α-Al2O3 (space group R-3c), P on Al's site, charge +1, spin 1/2, about C3 symmetry, nucleus: O with 3 Al at 1.81 to 1.94 Å, 2.23 Å from the atom with the most spin, mean of 3 alike
functional: HSE06
remark: this charge is never the stable one
¹⁷O HFC principal value A_ii (lowest in magnitude): -52.4 MHz
¹⁷O principal hyperfine coupling constant (middle by magnitude): -52.6 MHz
largest-magnitude principal value of the ¹⁷O hyperfine tensor: -104 MHz
core-polarization contribution to the ¹⁷O isotropic hyperfine coupling constant: 13.3 MHz

C-type yttria, N substituting for O, charge +3, spin 1, about C1 symmetry, nucleus: O with 4 Y at 2.24 to 2.35 Å, 2.94 Å from the atom with the most spin
functional: HSE06
remark: this charge is never the stable one
¹⁷O HFC principal value A_ii (lowest in magnitude): 0.20 MHz
¹⁷O principal hyperfine coupling constant (middle by magnitude): 0.28 MHz
largest-magnitude principal value of the ¹⁷O hyperfine tensor: -3.63 MHz
core-polarization contribution to the ¹⁷O isotropic hyperfine coupling constant: 0.84 MHz

monoclinic hafnia (space group P2_1/c, monoclinic), Au substituting for Hf, charge +2, spin 1/2, about C1 symmetry, nucleus: O with 1 Au at 2.01 Å and 2 Hf at 2.16 to 2.22 Å, 2.64 Å from the atom with the most spin
functional: HSE06
¹⁷O HFC principal value A_ii (lowest in magnitude): -0.22 MHz
¹⁷O principal hyperfine coupling constant (middle by magnitude): 0.30 MHz
largest-magnitude principal value of the ¹⁷O hyperfine tensor: -17.4 MHz
core-polarization contribution to the ¹⁷O isotropic hyperfine coupling constant: 4.79 MHz

monoclinic gallium(III) oxide, pair made of Si substituting for Ga and a native O interstitial, charge 0, spin 1/2, on the Ga site with 4 O at a mean 1.84 Å, about C1 symmetry, nucleus: O with 3 Ga at 1.84 to 1.93 Å, 2.18 Å from the atom with the most spin
functional: HSE06
remark: this charge is never the stable one
¹⁷O HFC principal value A_ii (lowest in magnitude): -16.6 MHz
¹⁷O principal hyperfine coupling constant (middle by magnitude): -16.9 MHz
largest-magnitude principal value of the ¹⁷O hyperfine tensor: -75.8 MHz
core-polarization contribution to the ¹⁷O isotropic hyperfine coupling constant: 16.3 MHz

low quartz (silicon dioxide), pair made of P substituting for Si and interstitial H, charge -1, spin 1/2, about C1 symmetry, nucleus: O with 1 Si at 1.59 Å and 1 P at 1.77 Å, 1.77 Å from the atom with the most spin
functional: HSE06
remark: this charge is never the stable one
¹⁷O HFC principal value A_ii (lowest in magnitude): -76.3 MHz
¹⁷O principal hyperfine coupling constant (middle by magnitude): -76.4 MHz
largest-magnitude principal value of the ¹⁷O hyperfine tensor: -120 MHz
core-polarization contribution to the ¹⁷O isotropic hyperfine coupling constant: 10.5 MHz

zircon-type hafnium orthosilicate, vacant Hf site, charge +1, spin 1/2, about C1 symmetry, nucleus: O with 1 Si at 1.63 Å and 2 Hf at 2.12 to 2.33 Å, 2.68 Å from the atom with the most spin
functional: HSE06
remark: the state is in doubt
¹⁷O HFC principal value A_ii (lowest in magnitude): -1.66 MHz
¹⁷O principal hyperfine coupling constant (middle by magnitude): -1.81 MHz
largest-magnitude principal value of the ¹⁷O hyperfine tensor: -24.4 MHz
core-polarization contribution to the ¹⁷O isotropic hyperfine coupling constant: 6.04 MHz

wurtzite ZnO (space group P63mc), Ru on Zn's site, charge +1, spin 5/2, about C3v symmetry, nucleus: O with 4 Zn at 1.95 to 1.97 Å, 4.98 Å from the atom with the most spin, mean of 9 alike
functional: HSE06
¹⁷O HFC principal value A_ii (lowest in magnitude): -0.32 MHz
¹⁷O principal hyperfine coupling constant (middle by magnitude): -0.33 MHz
largest-magnitude principal value of the ¹⁷O hyperfine tensor: -0.97 MHz
core-polarization contribution to the ¹⁷O isotropic hyperfine coupling constant: 0.11 MHz

IGZO (space group P2/m, monoclinic), pair made of Mg substituting for Zn and a Zn antisite on the Ga site, Ga and Zn ordered in rows, charge 0, spin 1/2, about C1 symmetry, nucleus: O with 3 Zn at 1.98 to 1.99 Å and 1 Ga at 2.00 Å, 2.63 Å from the atom with the most spin
functional: HSE06
¹⁷O HFC principal value A_ii (lowest in magnitude): 4.23 MHz
¹⁷O principal hyperfine coupling constant (middle by magnitude): 4.26 MHz
largest-magnitude principal value of the ¹⁷O hyperfine tensor: -35.4 MHz
core-polarization contribution to the ¹⁷O isotropic hyperfine coupling constant: 11.2 MHz